Relaxed structures from a DFT study of Cl on S's site next to a vacancy of Mo in MoS2 (P63/mmc); 2H polytype, at the measured lattice

They can include metastable forms, forms that only their symmetry keeps from distorting, and reference structures, such as a clean host or a free molecule. Many lattices were held, and may come from another functional. Learned potentials proposed many of the starting structures, and made any amorphous part.

A supercell with the defect (1 Cl, 39 Mo and 79 S atoms, charge -3), relaxed in r2SCAN:
119
Lattice="12.676 0 0 1.5845 -2.7444 -12.324 1.5845 13.7222 0" pbc="T T T"
Cl 3.216 -1.854 -10.907
S 9.477 -1.858 -10.793
S 6.345 -1.837 -10.798
S 4.736 0.92 -10.777
S 7.94 0.908 -10.791
S 11.165 0.876 -10.762
S 9.519 3.634 -10.79
S 3.18 3.719 -10.789
S 6.338 3.657 -10.79
S 12.682 3.713 -10.788
S 4.751 6.431 -10.8
S 7.921 6.38 -10.798
S 11.071 6.404 -10.799
S 14.256 6.445 -10.796
S 6.345 9.131 -10.8
S 9.483 9.129 -10.806
S 12.634 9.128 -10.793
S 3.152 9.187 -10.781
S 12.63 -1.871 -10.732
S 14.285 0.995 -10.733
Mo 11.073 -0.994 -9.229
Mo 4.765 -0.927 -9.244
Mo 7.911 -0.929 -9.245
Mo 6.341 1.823 -9.242
Mo 9.538 1.806 -9.238
Mo 3.169 1.904 -9.223
Mo 12.74 1.896 -9.229
Mo 4.763 4.616 -9.239
Mo 7.928 4.557 -9.239
Mo 11.081 4.592 -9.238
Mo 14.267 4.634 -9.235
Mo 6.346 7.317 -9.248
Mo 9.488 7.31 -9.242
Mo 12.645 7.317 -9.238
Mo 3.168 7.355 -9.242
Mo 11.048 10.035 -9.238
Mo 14.199 10.046 -9.223
Mo 4.773 10.061 -9.244
Mo 7.915 10.052 -9.246
S 4.705 11.923 -7.831
S 4.738 0.899 -7.698
S 7.935 0.906 -7.69
S 11.16 0.879 -7.706
S 1.604 1.041 -7.678
S 9.517 3.635 -7.686
S 3.184 3.731 -7.678
S 6.337 3.654 -7.689
S 12.679 3.721 -7.681
S 4.754 6.438 -7.685
S 7.916 6.387 -7.686
S 11.068 6.405 -7.68
S 14.26 6.452 -7.68
S 6.326 9.146 -7.693
S 9.476 9.13 -7.679
S 12.624 9.122 -7.675
S 3.172 9.197 -7.694
S 14.17 11.831 -7.675
S 7.907 11.894 -7.695
S 11.046 11.863 -7.681
S 1.58 -0.912 -4.654
S 4.751 -0.914 -4.653
S 4.753 10.066 -4.653
S 7.923 -0.911 -4.641
S 11.09 -0.913 -4.648
S 3.167 1.833 -4.65
S 6.34 1.832 -4.641
S 9.51 1.831 -4.637
S 12.675 1.833 -4.644
S 1.582 4.574 -4.64
S 4.755 4.575 -4.639
S 7.926 4.572 -4.634
S 11.092 4.573 -4.633
S 3.167 7.317 -4.641
S 6.339 7.316 -4.639
S 9.508 7.316 -4.635
S 12.675 7.316 -4.636
S 7.922 10.064 -4.644
S 11.091 10.064 -4.641
S 14.257 10.064 -4.649
Mo 1.583 0.917 -3.092
Mo 4.752 0.915 -3.091
Mo 7.924 0.917 -3.082
Mo 11.092 0.914 -3.081
Mo 3.168 3.661 -3.086
Mo 6.338 3.66 -3.081
Mo 9.51 3.657 -3.077
Mo 12.677 3.659 -3.078
Mo 1.584 6.402 -3.081
Mo 4.753 6.404 -3.083
Mo 7.923 6.403 -3.08
Mo 11.092 6.402 -3.077
Mo 9.506 9.149 -3.084
Mo 12.676 9.149 -3.085
Mo 3.168 9.151 -3.09
Mo 6.335 9.15 -3.089
Mo 4.751 11.895 -3.096
Mo 7.919 11.895 -3.089
Mo 11.093 11.896 -3.085
Mo 14.257 11.894 -3.094
S 3.169 1.83 -1.535
S 6.334 1.829 -1.529
S 9.51 1.825 -1.518
S 12.677 1.828 -1.525
S 1.585 4.573 -1.521
S 4.751 4.575 -1.526
S 7.924 4.572 -1.522
S 11.096 4.573 -1.516
S 3.169 7.323 -1.529
S 6.336 7.322 -1.528
S 9.506 7.321 -1.524
S 12.677 7.321 -1.523
S 1.585 10.068 -1.533
S 4.751 10.068 -1.536
S 7.918 10.066 -1.533
S 11.091 10.065 -1.53
S 3.167 12.807 -1.539
S 6.333 12.809 -1.534
S 9.505 12.808 -1.529
S 12.677 12.809 -1.526
